Simulation summary

- cubic SrZrO3 [Pm-3m]: DFT (PBE) Poisson's ratio (Hill average) 0.250, longitudinal speed of sound in a polycrystal 7.169 km/s, transverse speed of sound in a polycrystal 4.138 km/s, elastic Debye temperature 560.8 K; vs lab value: SrZrO3 (Pnma): Poisson's ratio = 0.25